[r2SCAN] TiZrPb2O6 [P4mm]: electron occupation of the 6s subshell per lead atom = 1.8, VBM-referenced center of mass of the occupied Pb 6s partial DOS = -5.64 eV, electron occupation of the 6p subshell per lead atom = 0.9, VBM-referenced center of mass of the occupied Pb 6p partial DOS = -3.24 eV, electron occupation of the 4d subshell per zirconium atom = 1.8, VBM-referenced center of mass of the occupied Zr 4d partial DOS = -3.53 eV
[r2SCAN] SnIn2Mg6 [P42/mnm]: electron occupation of the 5p subshell per tin atom = 3.4, occupied Sn 5p band center relative to the Fermi level = -2.95 eV
[r2SCAN] GaSnAsO6 [P-31c]: electron occupation of the 4s subshell per gallium atom = 0.5, VBM-referenced center of mass of the occupied Ga 4s partial DOS = -5.98 eV, electron occupation of the 4p subshell per gallium atom = 0.7, VBM-referenced center of mass of the occupied Ga 4p partial DOS = -3.80 eV, electron occupation of the 5s subshell per tin atom = 0.7, VBM-referenced center of mass of the occupied Sn 5s partial DOS = -6.93 eV
[r2SCAN+U] Ba3CrHf2O9 [C2/m]: electron occupation of the 2p subshell per oxygen atom = 5.1, VBM-referenced center of mass of the occupied O 2p partial DOS = -2.20 eV